First-principles data

1. GaSe, 2D form, 2L, θ = 180°, Se atop Se: HSEsol ionization energy 6.10 eV
2. ZrNb2N in P4/nmm: r²SCAN+SOC (remark: doubtful: it includes the strain energy of another functional's geometry) formation enthalpy -0.93 eV atom⁻¹
3. YCu2Ni2In in Imm2, 1 + 1 superlattice: PBEsol near-Fermi-level density of states (DOS, window half-width ≈ 0.4 eV) 0.619 states/eV per atom
4. zinc-blende GeC: TASK harmonic mean of the directional hole effective masses 0.309 m_0
5. Sn<sub>2</sub>Co<sub>2</sub>Cu<sub>2</sub>AuAg in Pmmm, m/n superlattice, m = 1, n = 1: r²SCAN formation enthalpy 0.22 eV atom⁻¹
6. AlGaSnBi2 in P4/nmm, 1 + 1 superlattice: HSE06 (remark: doubtful: it includes the strain energy of another functional's geometry) formation enthalpy 0.19 eV atom⁻¹
7. InPdV<sub>4</sub> in Cmmm: PBEsol volume 14.4 Å^3/atom
8. Zr3Ru2Ir in P4/mmm: HSE12s volume 17.3 Å^3/atom